Simulation summary

Crystal, Symmetry, System, Functional, Remark, Result
AlSb, F4̄3m, "ISF lying in the (111) plane, image separation of 50 Å", TASK on r2SCAN geometries, not checked against measurements; a shift away from the gap comes only from the repetition, theoretical band gap narrowing 0.009 eV; valence band edge relative to the perfect crystal's 0.023 eV; conduction band edge relative to the perfect crystal's 0.014 eV
GaN, P6₃mc, "(0001) I2 intrinsic stacking fault, 3% compressive strain normal to the plane, including the work done against the constant normal stress, periodic repeat of 50 Å", r2SCAN, not checked against measurements, theoretical band gap narrowing 0.072 eV; valence band edge relative to the perfect crystal's 0.019 eV; conduction band edge relative to the perfect crystal's -0.053 eV
InAs, P63mc, "I3 (T2) stacking fault on (0001), repeated every 57 Å", r2SCAN, not checked against measurements; a shift away from the gap comes only from the repetition, theoretical band gap narrowing 0.007 eV; valence band edge relative to the perfect crystal's -0.004 eV; conduction band edge relative to the perfect crystal's -0.011 eV
InP, P6₃mc, "twin-like I3 (T2) stacking fault on (0001) planes, image separation of 55 Å", HSE06 on r2SCAN geometries, a shift away from the gap comes only from the repetition, theoretical band gap narrowing 0.011 eV; valence band edge relative to the perfect crystal's -0.003 eV; conduction band edge relative to the perfect crystal's -0.014 eV
Ge, Fd-3m, "coherent twin boundary on (111), repeated every 36 Å", HSE06 on r2SCAN geometries, not checked against measurements, theoretical band gap narrowing 0.055 eV; valence band edge relative to the perfect crystal's 0.013 eV; conduction band edge relative to the perfect crystal's -0.042 eV; theoretical band gap without the fault 0.753 eV
BAs, F4̄3m, "CTB on (111), rotation twin, +2% biaxial in-plane strain (tension positive), recurring with a period of 36 Å", HSE06 on r2SCAN geometries, not checked against measurements; a shift away from the gap comes only from the repetition, theoretical band gap narrowing -0.033 eV; valence band edge relative to the perfect crystal's -0.008 eV; conduction band edge relative to the perfect crystal's 0.025 eV
CdS, P6₃mc, "embedded four-layer slab with cubic stacking on (0001), both interfaces combined, period 54 Å", TASK on r2SCAN geometries, not checked against measurements, theoretical band gap narrowing 0.077 eV; valence band edge relative to the perfect crystal's 0.028 eV; conduction band edge relative to the perfect crystal's -0.049 eV
AlN, P6₃mc, "IDB*-type inversion domain boundary on the (101̄0) plane, image separation of 30 Å", r2SCAN, not checked against measurements, theoretical band gap narrowing 0.088 eV; valence band edge relative to the perfect crystal's 0.076 eV; conduction band edge relative to the perfect crystal's -0.013 eV
CdTe, F4̄3m, "ISF lying in the (111) plane, 3% compressive strain normal to the plane, including the work done against the constant normal stress, periodic repeat of 51 Å", r2SCAN, not checked against measurements; a shift away from the gap comes only from the repetition, theoretical band gap narrowing -0.017 eV; valence band edge relative to the perfect crystal's -0.007 eV; conduction band edge relative to the perfect crystal's 0.010 eV
BN, F4̄3m, "CTB on (111), rotational twin, periodic array with a spacing of 36 Å", HSE06 on r2SCAN geometries, not checked against measurements; a shift away from the gap comes only from the repetition, theoretical band gap narrowing -0.045 eV; valence band edge relative to the perfect crystal's 0.014 eV; conduction band edge relative to the perfect crystal's 0.060 eV
ZnSe, F4̄3m, "CTB on (111), rotation twin, in-plane biaxial strain of −2%, repeat distance 36 Å along the normal", TASK on r2SCAN geometries, not checked against measurements; a shift away from the gap comes only from the repetition, theoretical band gap narrowing -0.003 eV; valence band edge relative to the perfect crystal's 0.002 eV; conduction band edge relative to the perfect crystal's 0.005 eV
SiC, F4̄3m, "three-layer twin on (111), both interfaces combined, period 53 Å", r2SCAN, not checked against measurements; a shift away from the gap comes only from the repetition; not converged with the faults' spacing, theoretical band gap narrowing 0.014 eV; valence band edge relative to the perfect crystal's 0.052 eV; conduction band edge relative to the perfect crystal's 0.038 eV
GaAs, F4̄3m, "CTB on (111), rotational twin, periodic array with a spacing of 36 Å", r2SCAN, not checked against measurements; a shift away from the gap comes only from the repetition, theoretical band gap narrowing 0.003 eV; valence band edge relative to the perfect crystal's 0.012 eV; conduction band edge relative to the perfect crystal's 0.008 eV
BeSe, F4̄3m, "shifted (110) antiphase boundary, after in-plane rigid-body translation from the ideal structure, repeat period 30 Å", HSE06 on r2SCAN geometries, not checked against measurements, theoretical band gap narrowing 0.084 eV; valence band edge relative to the perfect crystal's 0.078 eV; conduction band edge relative to the perfect crystal's -0.006 eV; theoretical band gap without the fault 3.487 eV
ZnO, P6₃mc, "IDB*-type inversion domain boundary on the (101̄0) plane, 2% biaxial tensile strain in the plane, periodic repeat of 30 Å", TASK on r2SCAN geometries, not checked against measurements; a shift away from the gap comes only from the repetition, theoretical band gap narrowing -0.011 eV; valence band edge relative to the perfect crystal's 0.008 eV; conduction band edge relative to the perfect crystal's 0.018 eV
ScN, Fm3̄m, "(111) coherent twin boundary with a cation twin plane, image separation of 28 Å", TASK on r2SCAN geometries, not checked against measurements, theoretical band gap narrowing 0.061 eV; valence band edge relative to the perfect crystal's 0.040 eV; conduction band edge relative to the perfect crystal's -0.021 eV
AlAs, F4̄3m, "(110) antiphase boundary, slid off the ideal structure parallel to the fault plane, biaxially compressed by 2% in that plane, fault repeat distance 30 Å", TASK on r2SCAN geometries, not checked against measurements, theoretical band gap narrowing 0.526 eV; valence band edge relative to the perfect crystal's 0.432 eV; conduction band edge relative to the perfect crystal's -0.095 eV
CdSe, P6₃mc, "twin-like I3 (T2) stacking fault on (0001) planes, image separation of 57 Å", HSE06 on r2SCAN geometries, -, theoretical band gap narrowing 0.013 eV; valence band edge relative to the perfect crystal's 0.003 eV; conduction band edge relative to the perfect crystal's -0.010 eV; theoretical band gap without the fault 1.547 eV
GaSb, F4̄3m, "extrinsic (extra-plane) stacking fault on (111), image separation of 57 Å", TASK on r2SCAN geometries, not checked against measurements; a shift away from the gap comes only from the repetition, theoretical band gap narrowing 0.007 eV; valence band edge relative to the perfect crystal's 0.017 eV; conduction band edge relative to the perfect crystal's 0.011 eV
Si, Fd3̄m, "CTB on (111), εzz = +3% (z ∥ plane normal), enthalpy at the corresponding fixed σzz, repeat distance 36 Å", TASK on r2SCAN geometries, not checked against measurements; a shift away from the gap comes only from the repetition, theoretical band gap narrowing -0.039 eV; valence band edge relative to the perfect crystal's 0.024 eV; conduction band edge relative to the perfect crystal's 0.063 eV
PbSe, Fm3̄m, "(111) coherent twin boundary with an anion twin plane, image separation of 28 Å", r2SCAN, not checked against measurements, theoretical band gap narrowing 0.072 eV; valence band edge relative to the perfect crystal's 0.030 eV; conduction band edge relative to the perfect crystal's -0.042 eV
C, Fd3̄m, "ISF lying in the (111) plane, εzz = +3% (z ∥ plane normal), enthalpy at the corresponding fixed σzz, repeat distance 49 Å", TASK on r2SCAN geometries, not checked against measurements; a shift away from the gap comes only from the repetition, theoretical band gap narrowing 0.004 eV; valence band edge relative to the perfect crystal's 0.040 eV; conduction band edge relative to the perfect crystal's 0.036 eV
AlP, F4̄3m, "CTB on (111), rotational twin, periodic array with a spacing of 35 Å", r2SCAN, not checked against measurements; a shift away from the gap comes only from the repetition, theoretical band gap narrowing -0.043 eV; valence band edge relative to the perfect crystal's 0.010 eV; conduction band edge relative to the perfect crystal's 0.054 eV
BeTe, F4̄3m, "extrinsic (extra-plane) stacking fault on (111), image separation of 52 Å", HSE06 on r2SCAN geometries, a shift away from the gap comes only from the repetition, theoretical band gap narrowing -0.015 eV; valence band edge relative to the perfect crystal's 0.018 eV; conduction band edge relative to the perfect crystal's 0.033 eV
BeO, P6₃mc, "IDB*-type inversion domain boundary on the (101̄0) plane, 2% biaxial tensile strain in the plane, periodic repeat of 30 Å", r2SCAN, not checked against measurements; a shift away from the gap comes only from the repetition, theoretical band gap narrowing -0.001 eV; valence band edge relative to the perfect crystal's -0.004 eV; conduction band edge relative to the perfect crystal's -0.003 eV
ZnTe, F4̄3m, "(110) antiphase boundary, periodic faults 30 Å apart, at +2% equibiaxial in-plane strain, after lateral sliding from ideal registry", HSE06 on r2SCAN geometries, not checked against measurements, theoretical band gap narrowing 0.842 eV; valence band edge relative to the perfect crystal's 0.551 eV; conduction band edge relative to the perfect crystal's -0.291 eV; theoretical band gap without the fault 1.954 eV
BP, F4̄3m, "CTB on (111), rotational twin, periodic array with a spacing of 34 Å", HSE06 on r2SCAN geometries, not checked against measurements; a shift away from the gap comes only from the repetition, theoretical band gap narrowing -0.032 eV; valence band edge relative to the perfect crystal's 0.025 eV; conduction band edge relative to the perfect crystal's 0.057 eV
InN, P6₃mc, "IDB*-type inversion domain boundary on the (101̄0) plane, 3% compressive strain normal to the plane, including the work done against the constant normal stress, periodic repeat of 30 Å", r2SCAN, not checked against measurements; a shift away from the gap comes only from the repetition, theoretical band gap narrowing -0.017 eV; valence band edge relative to the perfect crystal's 0.000 eV; conduction band edge relative to the perfect crystal's 0.018 eV
GaP, F-43m, "antiphase boundary on (110), after sliding sideways from the ideal structure, repeated every 29 Å", TASK on r2SCAN geometries, not checked against measurements, theoretical band gap narrowing 0.578 eV; valence band edge relative to the perfect crystal's 0.502 eV; conduction band edge relative to the perfect crystal's -0.076 eV
InSb, F4̄3m, "CTB on (111), rotational twin, periodic array with a spacing of 34 Å", HSE06 on r2SCAN geometries, not checked against measurements; the cell has little or no gap; a shift away from the gap comes only from the repetition, theoretical band gap narrowing -0.010 eV; valence band edge relative to the perfect crystal's -0.002 eV; conduction band edge relative to the perfect crystal's 0.009 eV